First-principles data

compound  functional  remark  result
melt-quenched amorphous hafnium aluminum barium oxynitride (Al/(Hf+Al+Ba) = 0.26, Ba/(Hf+Al+Ba) = 0.17, N/(N+O) = 0.08)  r²SCAN with HSE06's shift  a learned potential made the glass  theoretical E_Tauc 4.65 eV; real part of the refractive index at 633 nm 1.971
melt-quenched amorphous Se0.56Ge0.32Sb0.12  r²SCAN with HSE06's shift  a learned potential made the glass; this method failed a lab check: Tauc gap, between like materials  theoretical E_Tauc 1.17 eV
melt-quenched amorphous aluminum silicon oxynitride (Si/(Al+Si) = 0.49, N/(N+O) = 0.49)  r²SCAN with HSE06's shift  a learned potential made the glass  theoretical E_Tauc 4.89 eV; real part of the refractive index at 633 nm 1.840
amorphous Sb6Ag5Se89  r²SCAN with HSE06's shift  a learned potential made the glass; this method failed a lab check: Tauc gap, between like materials  theoretical E_Tauc 1.13 eV
melt-quenched amorphous Ta0.65Al0.35O2.15  r²SCAN with HSE06's shift  a learned potential made the glass  theoretical E_Tauc 4.73 eV; real part of the refractive index at 633 nm 1.994
melt-quenched amorphous Zr0.62Nb0.24Hf0.14O2.12  r²SCAN with HSE06's shift  a learned potential made the glass  theoretical E_Tauc 4.43 eV; real part of the refractive index at 633 nm 2.202
melt-quenched amorphous aluminum boron oxynitride (B/(Al+B) = 0.31, N/(N+O) = 0.34)  r²SCAN with HSE06's shift  a learned potential made the glass  theoretical E_Tauc 5.32 eV; real part of the refractive index at 633 nm 1.768
melt-quenched amorphous Sb0.3Ge0.29Te0.22Se0.19  r²SCAN with HSE06's shift  a learned potential made the glass; this method failed a lab check: Tauc gap, between like materials  theoretical E_Tauc 0.396 eV
amorphous Si12Te80Se8  r²SCAN with HSE06's shift  a learned potential made the glass; this method failed a lab check: Tauc gap, between like materials  theoretical E_Tauc 0.672 eV
amorphous Hf49Sc22Y18Zr11 oxide  r²SCAN with HSE06's shift  a learned potential made the glass  theoretical E_Tauc 5.45 eV; real part of the refractive index at 633 nm 2.093
melt-quenched amorphous Zr0.65Hf0.27Ge0.08Ox  r²SCAN with HSE06's shift  a learned potential made the glass  theoretical E_Tauc 5.09 eV; real part of the refractive index at 633 nm 2.141
melt-quenched amorphous Te0.53Si0.32S0.15  r²SCAN with HSE06's shift  a learned potential made the glass; this method failed a lab check: Tauc gap, between like materials  theoretical E_Tauc 1.27 eV
melt-quenched amorphous Si0.92Ca0.08O1.92  r²SCAN with HSE06's shift  a learned potential made the glass  theoretical E_Tauc 7.27 eV; real part of the refractive index at 633 nm 1.503
amorphous Ti61Hf19Nb15Ga5 oxide  r²SCAN with HSE06's shift  a learned potential made the glass  theoretical E_Tauc 4.04 eV; real part of the refractive index at 633 nm 2.353
melt-quenched amorphous silicon zirconium oxynitride (Zr/(Si+Zr) = 0.07, N/(N+O) = 0.93)  r²SCAN with HSE06's shift  a learned potential made the glass  theoretical E_Tauc 3.58 eV; real part of the refractive index at 633 nm 2.091
melt-quenched amorphous Hf0.66Nb0.2Si0.14O2.1  r²SCAN with HSE06's shift  a learned potential made the glass  theoretical E_Tauc 4.44 eV; real part of the refractive index at 633 nm 2.029